[r2SCAN+rVV10//rev-vdW-DF2] reaction Ir(EtCp)(cod)(g) + 39/2 H2(g) → Ir(s) + 15 CH4(g), cod: 1,5-cyclooctadiene (remark: this method missed its lab check, putting depositions too far uphill): reaction energy from total electronic energies = -17.28 eV, reaction free energy ΔG(T = 200 °C, pi = 1 bar for each gas) = -12.56 eV, reaction free energy ΔG(T = 300 °C, pi = 1 bar for each gas) = -12.15 eV, reaction free energy ΔG(T = 400 °C, pi = 1 bar for each gas) = -11.68 eV
[r2SCAN] cubic ZrN (Fm-3m, #225), free-standing [110] nanowire (d = 0.43 nm), modeled as a periodic Zr2N2 cell of 4 atoms (remark: magnetic here, unlike the bulk, perhaps spuriously): largest local magnetic moment on any atom = 0.31 μB, algebraically smallest magnetic moment on any atom (largest moment defined as positive) = -0.02 μB, sum of local magnetic moments per 4-atom cell = 0.58 μB
[rev-vdW-DF2 on r2SCAN+rVV10 geometries] single In atom on free-standing graphene with a six-atom vacancy (one ring removed) whose 6 edge atoms are substituted by O (remark: not checked against measurements; leaving the opening costs more): barrier to cross the sheet from its landing position = 0.01 eV
[r2SCAN] amorphous InGaZnO4 of low density (5.24 g/cm³), Ga atom (bonded to 5 O; to 4 O without the defect; 2.52 Å from the defect) at an O vacancy (charge +2; the missing O was bonded to 2 Ga and 1 Zn; nearest metals Zn at 2.3 Å, Ga at 2.5 Å, Ga at 2.7 Å, In at 3.3 Å and Ga at 3.8 Å) (remark: not checked against measurements; a learned potential made the glass; includes a lasting rearrangement of the glass; without the cell's charged background, about 0.2 eV higher per unit of positive charge; with the core hole its sign may differ): initial-state Ga 1s core-level binding energy shift relative to the Ga average in the defect-free film = -0.12 eV, initial-state chemical shift of the Ga 1s XPS binding energy from the same atom's defect-free value = -0.43 eV